Simulation summary

When Sc4Mn4PbSi3 in I4mm (ferromagnetic order) is calculated with GGA-PBEsol, the unit cell dimension a is 5.425 Å, the cell parameter along the c axis is 13.51 Å, the ρ is 5.775 g/cm³ and the nearest-neighbor distance averaged over all atoms is 2.559 Å. When Ca2TeF2 in P-3m1 is calculated with GGA-PBEsol, the compression modulus is 53 GPa.